{"compound": "gas-phase DEA reaction C2HF + e⁻ → C2F + H⁻", "system": "parent molecule: fluoroacetylene", "method": "ωB97M-V//ωB97X-D3(BJ)", "remark": "not checked against measurements", "0 K thermochemical limit for the reaction [eV]": 4.89}
{"compound": "Mo(110) + 7.2 F/nm² (adsorbed on the bare surface)", "system": "0.84 nm² cell", "method": "rev-vdW-DF2//r2SCAN+rVV10", "remark": "r2SCAN+rVV10 missed its lab check on level shifts", "Φ [eV]": 5.07, "work function change relative to the unmodified surface [eV]": 0.29}
{"compound": "C (carbon)", "space_group": "#227", "system": "1/6[11-2](111) slip, in the glide set, with 10×10²⁰ free holes per cm³", "method": "DFT (r2SCAN)", "remark": "not checked against measurements", "unstable stacking fault energy γ_usf with relaxation only normal to the slip plane [mJ/m²]": 5298, "position of the unstable stacking fault as a fraction of the slip vector (normal relaxation only)": 0.5, "τ_max (relaxed only along the normal) [GPa]": 109.42, "generalised stacking fault energy at complete slip, with relaxation restricted to the normal direction [mJ/m²]": 288}
{"compound": "rock salt Al0.83Sc0.17N with In on 12.5% of the cation sites", "system": "stress-free, one quasi-random Al34Sc8In6N48 cell", "method": "DFT (PBEsol)", "remark": "the same calculation in r2SCAN+rVV10 missed its lab check", "energy referenced to the wurtzite polymorph [meV per formula unit]": 222.8}
{"compound": "the aqueous cleavage of the Si-O bond of SiF3-OB(OH)3⁻ (a cluster model of borosilicate glass) by H3PO4", "system": "3 further explicit waters, etchant at 1 mol/L, associative path", "method": "LC-ωPBE-D3(BJ)/SMD//B3LYP-D4", "remark": "this method missed its lab check", "Gibbs free energy of the reactant complex relative to the separated reactants at 25 °C [kJ mol⁻¹]": -0.7, "ΔG‡(TS1) vs. separated reactants (Si–O formation, 25 °C) [kJ mol⁻¹]": 16.9, "G_rel of the 1st intermediate (adduct, T = 25 °C, referenced to separated reactants) [kJ mol⁻¹]": 1.0, "free energy of the hydrogen-transfer transition state TS2 with respect to the isolated reactants at 25 °C [kJ mol⁻¹]": 20.3, "relative free energy at 25 °C of the adduct formed as the second intermediate, with the sum of the isolated reactants set to zero [kJ mol⁻¹]": 9.1, "relative Gibbs energy of the third transition state (Si-O bond formation, 25 °C, separated reactants = 0) [kJ mol⁻¹]": 18.9}
{"compound": "Si(100)-(2×1) slab fully Cl-capped at the dimers, one Cl per dimer atom", "system": "etch step Cl2(g) → Cl (held as an anion, near the surface but with no covalent bond to it) + Cl (on the site's own Si and its neighbour Si), with the surface's Si-Si parted (the first reaction of Cl2 near the Si-Si back bond of (*Si)2(*SiCl)SiCl), 1.18 nm² cell", "method": "transition-state theory on rev-vdW-DF2//r2SCAN+rVV10", "remark": "r2SCAN+rVV10 missed its lab check on barriers; another bond may react more easily", "log10 of the rate in s⁻¹ at which a free site reacts over the barrier with the gas at 1 Torr, 25 °C": -5.0, "log10 of the rate in s⁻¹ at which a free site reacts over the barrier with the gas at 1 Torr, 250 °C": -1.8, "log10 of the rate in s⁻¹ at which a free site reacts over the barrier with the gas at 1 Torr, 600 °C": 0.0, "log10 of the rate constant (s⁻¹) from the adsorbed state at 25 °C": 2.2, "log10 of the rate constant (s⁻¹) from the adsorbed state at 250 °C": 6.2}
{"compound": "the gas-phase reaction Mo(OMe)5 → MoH(OMe)4 + HCHO", "method": "transition-state theory on r2SCAN-D4//PBE0-D3(BJ)", "remark": "not checked against measurements; the saddle lies below the separated products", "lg(k∞/s⁻¹) at T = 200 °C": -7.9, "lg(k∞/s⁻¹) at T = 300 °C": -4.2, "lg(k∞/s⁻¹) at T = 400 °C": -1.6}
{"compound": "amorphous Si3N4 with 4.3 NH2 and 4.3 NH per nm²", "system": "etch step (*N)2(*NH)Si(NH2) + H2O(g) → (*N)(*NH)Si(NH2)(OH) + *NH (H2O breaking the Si-N back bond (to *N)), at the Si that starts bonded to N at 1.71, N at 1.71, N at 1.81 and N at 1.85 Å, whose 1.85 Å bond breaks, 1.16 nm² cell", "method": "HSE06-D3(BJ)//r2SCAN+rVV10", "remark": "not checked against measurements; one patch of a glass that a learned potential made; one site of one small amorphous model; the surface is metastable, as it has a lower form", "initial-state adsorption energy E_ad (negative for binding) [eV]": -0.68}